A (110) slab of As2 Rh2 Sr1 in P2₁/c (7.8 Å film) was studied in r2SCAN, where its ⟨d_NN⟩ equals 2.545 Å, its height difference between the highest and lowest nuclei in the film equals 6.611 Å and its smallest interatomic separation equals 2.342 Å.